DFT results

P63mc AlN(11-20) on P-3m1 La2O3(01-11) by r²SCAN+rVV10 with HSE06 band edges => valence band step from La2O3 to AlN 1.06 eV, conduction band step from La2O3 to AlN 1.43 eV